Computed values

At the DFT (r2SCAN) level, the (310) surface of Hf3Ge (I-4) shows a surface energy of 2.0 J/m².
At the the study of adsorption in HSE06 (starting from r2SCAN's structures) level, the (110) surface of Y2Pd2O5 (#84) (slab: large) shows an adsorption energy of H by HSE06 of -0.64 eV.
According to DD-r2SCANH with spin-orbit coupling, Ca3MoO6 (#14) has an excess of the least direct gap over the band gap by DD-r2SCANH of 0.19 eV.
According to DFT (r2SCAN), Pt2Si3 (#62) has a net magnetic moment of 0.0 μB per atom.